First-principles data

compound & symmetry & functional & remark & energy of mixing from Ba2SnTiO6 and Sr2SnTiO6 in the Fm-3m structure [meV/atom] \\
\hline
BaSrSnTiO6 & F-43m, #216 & WC & doubtful: it includes the strain energy of another functional's geometry & 5.157 \\